Simulation summary

According to r2SCAN, Ti2VWSi8 (titanium vanadium tungsten silicide) (space group C222) (biaxially strained by -3% in the (001) plane, cell otherwise fixed) has a mean nearest-neighbour distance of 2.436 Å, a shortest W–neighbor distance in the first coordination shell of 2.511 Å and a d_max from W to its first coordination shell of 2.700 Å.
According to PBEsol, ordered Ge0.25Si0.75C (space group P3m1) (biaxially strained by -1.5% in the (0001) plane, cell otherwise fixed) has a mean nearest-neighbour distance of 1.879 Å, a shortest Ge–neighbor distance in the first coordination shell of 1.910 Å and a d_max from Ge to its first coordination shell of 1.979 Å.
According to PBEsol, VMgAs (vanadium magnesium arsenide) (space group C2) (constrained to the VInAs lattice) has a mean nearest-neighbour distance of 2.588 Å and a first-shell ⟨d⟩ at the Mg site of 3.019 Å.
According to LDA, PdAu2Al2Sb (space group P-4m2) (on the lattice of PdAu2In2Sb) has a mean nearest-neighbour distance of 2.757 Å and a mean distance between the aluminum site and the 4 closest atoms of 2.762 Å.
At the r2SCAN level, TiPt3Si4 (titanium platinum silicide) (space group Pm) (biaxially strained by -2.25% in the (001) plane, cell otherwise fixed) shows a mean nearest-neighbour distance of 2.424 Å, a shortest Si–neighbor distance in the first coordination shell of 2.382 Å and a d_max from Si to its first coordination shell of 2.718 Å.
At the PBE level, HfTi2TaO8 (space group Pmmm) (on the lattice of HfTi2VO8) shows a mean nearest-neighbour distance of 1.983 Å and a mean distance between the tantalum site and the 6 closest atoms of 1.996 Å.
According to PBEsol, Sb2GaP2As (space group P3m1) (constrained to the In2GaP2As lattice) has a mean nearest-neighbour distance of 2.634 Å and a mean distance between the antimony site and the 4 closest atoms of 2.752 Å.
At the r2SCAN level, SrC2N2S2 (space group C2/c) (biaxially strained by -3% in the (001) plane, cell otherwise fixed) shows a mean nearest-neighbour distance of 1.515 Å, a shortest S–neighbor distance in the first coordination shell of 1.613 Å and a d_max from S to its first coordination shell of 1.613 Å.
According to PBEsol, a two-dimensional structure of ordered In0.75Ga0.25Se0.75S0.25 (in-plane εxx = εyy = +0.75%) has a mean nearest-neighbour distance of 2.526 Å, a vertical height h between the lowest and highest atoms of 5.204 Å, a shortest Se–neighbor distance in the first coordination shell of 2.505 Å and a d_max from Se to its first coordination shell of 2.684 Å.
According to PBEsol, ordered Mg0.75Hg0.25Se0.25Te0.75 (space group R3m) (constrained to the Cd3HgSeTe3 lattice) has a mean nearest-neighbour distance of 2.757 Å and a mean distance between the magnesium site and the 4 closest atoms of 2.777 Å.
According to PBEsol, the Li-Ag compound LiAg (space group Pm-3m) (constrained to the LiIn lattice) has a mean nearest-neighbour distance of 2.892 Å and a mean distance between the silver site and the 8 closest atoms of 2.892 Å.
At the r2SCAN level, Ti6C5N (space group P-3m1) (constrained to the Zr6C5N lattice) shows a mean nearest-neighbour distance of 2.304 Å and a mean distance between the titanium site and the 6 closest atoms of 2.349 Å.
According to PBEsol, a sheet of ZnHgBr4 has a mean nearest-neighbour distance of 2.644 Å, a vertical height h between the lowest and highest atoms of 3.100 Å, a unit-cell parameter a of 3.860 Å, a cell length b of 6.768 Å and a mean distance between the zinc site and the 6 closest atoms of 2.628 Å.
According to PBEsol, the Pd-Au-Sn compound Pd2Au7Sn3 (space group P3m1) (constrained to the Pd2Co7Sn3 lattice) has a mean nearest-neighbour distance of 2.553 Å and a first-shell ⟨d⟩ at the Au site of 2.691 Å.
According to PBEsol, InP (indium phosphide) (-2.25% [110] uniaxial strain, lateral dimensions fixed) has a mean nearest-neighbour distance of 2.522 Å, a shortest P–neighbor distance in the first coordination shell of 2.522 Å and a d_max from P to its first coordination shell of 2.532 Å.
At the PBEsol level, Y2O3 (space group Pbcn) (on the lattice of In2O3) shows a mean nearest-neighbour distance of 2.148 Å and a mean distance between the yttrium site and the 6 closest atoms of 2.200 Å.
According to r2SCAN, the Au-In-Sn compound Au3In4Sn2 (space group P-3m1) (+2.25% [0001] uniaxial strain, lateral dimensions fixed) has a mean nearest-neighbour distance of 2.873 Å, a shortest Sn–neighbor distance in the first coordination shell of 2.895 Å and a d_max from Sn to its first coordination shell of 2.925 Å.
According to r2SCAN, Zr3SiO8 (space group Amm2) (constrained to the Zr3TiO8 lattice) has a mean nearest-neighbour distance of 1.942 Å and a mean distance between the silicon site and the 4 closest atoms of 1.849 Å.
According to PBE, the W-Co-Pt compound W5Co3Pt2 (space group P4/mmm) (constrained to the Fe5Co3Pt2 lattice) has a mean nearest-neighbour distance of 2.528 Å and a first-shell ⟨d⟩ at the W site of 2.623 Å.
According to r2SCAN, wurtzite GaAs (space group P63mc) (+2.25% shear strain between [11-20] and [1-100]) has a mean nearest-neighbour distance of 2.443 Å, a shortest As–neighbor distance in the first coordination shell of 2.443 Å and a d_max from As to its first coordination shell of 2.463 Å.
At the PBEsol level, YGaAl2N4 (yttrium gallium aluminum nitride) (space group Pmmm) (constrained to the YScAl2N4 lattice) shows a mean nearest-neighbour distance of 2.151 Å and a mean distance between the gallium site and the 6 closest atoms of 2.145 Å.
At the r2SCAN level, Ba2SnTiO6 (space group P4mm) (+3% shear strain between [001] and [100]) shows a mean nearest-neighbour distance of 2.137 Å, a shortest Ti–neighbor distance in the first coordination shell of 1.826 Å and a d_max from Ti to its first coordination shell of 1.987 Å.
At the r2SCAN level, the Au-Cu-Sn compound AuCu2Sn (space group Pmmn) (shear strain of +1.12% between the [001] and [010] directions) shows a mean nearest-neighbour distance of 2.695 Å, a shortest Sn–neighbor distance in the first coordination shell of 2.754 Å and a d_max from Sn to its first coordination shell of 2.975 Å.
At the PBEsol level, CuGaTe2 (copper gallium telluride) (space group R-3m) (constrained to the CuAlTe2 lattice) shows a mean nearest-neighbour distance of 2.758 Å and a mean distance between the gallium site and the 6 closest atoms of 2.861 Å.
At the LDA level, Al2AsBi (space group P3m1) (constrained to the Al2AsSb lattice) shows a mean nearest-neighbour distance of 2.509 Å and a mean distance between the bismuth site and the 4 closest atoms of 2.632 Å.
At the PBEsol level, TaFeSb (space group F-43m) (on the lattice of VFeSb) shows a mean nearest-neighbour distance of 2.478 Å and a mean distance between the tantalum site and the 4 closest atoms of 2.478 Å.
According to PBEsol, beta-Hg3K2Ge2S8 (+3% [100] uniaxial strain, lateral dimensions fixed) has a mean nearest-neighbour distance of 2.392 Å, a shortest S–neighbor distance in the first coordination shell of 2.180 Å and a d_max from S to its first coordination shell of 2.431 Å.
According to PBE, Al4ZrC4 (space group P-3m1) (-3% uniaxial strain along [1-100], other dimensions held) has a mean nearest-neighbour distance of 2.024 Å, a shortest Al–neighbor distance in the first coordination shell of 1.922 Å and a d_max from Al to its first coordination shell of 2.213 Å.
According to PBEsol, ZnGeSn2N4 (space group I-4) (biaxially strained by -2.4% in the (001) plane, cell otherwise fixed) has a mean nearest-neighbour distance of 1.965 Å, a shortest Sn–neighbor distance in the first coordination shell of 2.088 Å and a d_max from Sn to its first coordination shell of 2.265 Å.
According to PBE, a two-dimensional structure of NbO2 (niobium oxide) has a mean nearest-neighbour distance of 2.079 Å, a vertical height h between the lowest and highest atoms of 2.185 Å, a unit-cell parameter a of 3.065 Å and a mean distance between the oxygen site and the 3 closest atoms of 2.079 Å.
According to rev-vdW-DF2, MnPtS4 (manganese platinum sulfide) (space group P2/m) (constrained to the TiPtS4 lattice) has a mean nearest-neighbour distance of 2.349 Å and a mean distance between the manganese site and the 6 closest atoms of 2.350 Å.
According to PBEsol, Au3InGa2C3 (space group P-62m) (on the lattice of Tl3InGa2C3) has a mean nearest-neighbour distance of 2.211 Å and a mean distance between the gold site and the 18 closest atoms of 3.490 Å.